GaB2P2Sb (P3m1), As substituting for P (next to 3 B and 1 Ga), 1 in 8 by HSE06 => calculated maximum gap around the Fermi energy 0.924 eV, calculated highest occupied to lowest unoccupied eigenvalue gap 0.924 eV
IrCuZnGa, (100) surface slab, thickness: approx. 10 Å by PBEsol => a 3.795 Å, unit cell dimension b 7.300 Å, ⟨dNN⟩ 2.540 Å, thickness d from the bottommost to the topmost atom 7.989 Å